DFT results

AlGaSb₂(010) surface (space group Cm, #8) (5.5 Å slab) was studied in GGA-PBEsol, where its work function equals 4.30 eV. InScN₂(110) surface (space group P4/mmm, #123) (6.8 Å slab) was studied in GGA-PBEsol, where its work function equals 4.00 eV. Within optB88-vdW, a sheet of TiPtSe3Te (space group Pm) (2 layers) (remark: doubtful) is found to have a work function of 5.06 eV. Within revPBE, TaAlCSi(11-20) surface (space group R3m, #160) (9.2 Å slab) is found to have a work function of 3.98 eV. ZnCo(11-20) surface (space group P-6m2, #187) (6.4 Å slab) was studied in GGA-PBEsol, where its work function equals 4.24 eV. Within PBE+D3(BJ), a sheet of SnGeBi4Se8 (remark: doubtful) is found to have a work function of 5.53 eV. Within RPBE, CaF2-type Al₂Pt(111) surface (6.8 Å slab) is found to have a work function of 3.99 eV. Within GGA-PBE, a (110) surface slab of AlPd (≈9 Å thick, Al → Mg substitution at the outermost Al sites) is found to have a work function of 3.68 eV. Within LDA, VSiC₂(11-20) surface (space group P3m1, #156) (7.8 Å slab) is found to have a work function of 4.66 eV. Within r²SCAN, a neutral Tl-site vacancy in a sheet of Tl₂O (cell size N_atoms = 36) is found to have a work function of 4.96 eV. Within GGA-PBEsol, the (11-20) surface of K2PtSi2 (space group P-3m1) (8.6 Å film) is found to have a work function of 3.54 eV. Pd₂CoMn(110) surface (space group Pmmm, #47) (8.9 Å slab) was studied in GGA-PBE, where its work function equals 4.69 eV. A Sb-for-S substitution in a sheet of WSSe (1/12 substitution) was studied in GGA-PBE (remark: doubtful), where its work function equals 4.94 eV. Sn₂RuPdLa(100) surface (space group I-4m2, #119) (8.9 Å slab) was studied in GGA-PBE, where its work function equals 3.70 eV. PbNa(110) surface (space group P4/mmm, #123) (9.5 Å slab) was studied in GGA-PBEsol, where its work function equals 3.40 eV. Within GGA-PBE, a Bi-for-Cu substitution in a sheet of CuO (25% Bi substitution) (remark: doubtful) is found to have a work function of 4.37 eV. The (0001) surface of Tl (space group P63/mmc) (11.1 Å film) was studied in GGA-PBEsol, where its work function equals 3.53 eV. As measured, Tl (P63/mmc) has a work function of 3.7 eV (average over several experimental determinations). Within r²SCAN, AlNbHfC(10-10) surface (space group P-3m1, #164) (11.1 Å slab) is found to have a work function of 3.94 eV. Within r²SCAN, the (100) surface of TaNb3V2C6 (space group C2/m) (9.2 Å film) is found to have a work function of 4.11 eV. Within GGA-PBEsol, NbTaC₂(11-20) surface (space group P-6m2, #187) (6.0 Å slab) is found to have a work function of 3.84 eV. Within GGA-PBEsol, Ga₃Fe(100) surface (space group P4₂/mnm, #136) (12.4 Å slab) (remark: doubtful) is found to have a work function of 4.25 eV. Within LDA, the (010) surface of NiZnS4 (space group P21/c) (11.4 Å film) is found to have a work function of 4.94 eV. AuLa(010) surface (space group Cmcm, #63) (5.7 Å slab) was studied in GGA-PBEsol, where its work function equals 2.63 eV. Within WC, WTi(010) surface (space group Cmmm, #65) (9.0 Å slab) is found to have a work function of 4.74 eV. A neutral Te vacancy (6-fold site) in a sheet of GeIn2Te4 (28-atom cell) was studied in GGA-PBEsol (remark: doubtful), where its work function equals 4.84 eV. Within BLYP, rock salt ZrN(001) surface (9.1 Å slab) is found to have a work function of 1.88 eV. As measured, ZrN (Fm-3m) has a work function of 3.9 eV. Within PBE+D3(BJ), an ultrathin sheet of GaIn₂Te₄ (space group P3m1, #156) (1L) (remark: doubtful) is found to have a work function of 4.05 eV. An ultrathin sheet of SnSeTe was studied in GGA-PBEsol (remark: doubtful), where its work function equals 4.94 eV. The (010) surface of LuRuB4 (space group Pbam) (11.4 Å film) was studied in GGA-PBE, where its work function equals 4.50 eV. A sheet of HfTaTe4 (space group P2/m) (1 layer) was studied in rev-vdW-DF2, where its work function equals 4.64 eV. An ultrathin sheet of GeSe₂ (space group P-3m1, #164) (4 monolayers) was studied in SCAN (remark: doubtful), where its work function equals 5.80 eV. Fe₂EuAs₂(101) surface (space group I4/mmm, #139) (11.0 Å slab) was studied in r²SCAN (remark: doubtful), where its work function equals 4.52 eV.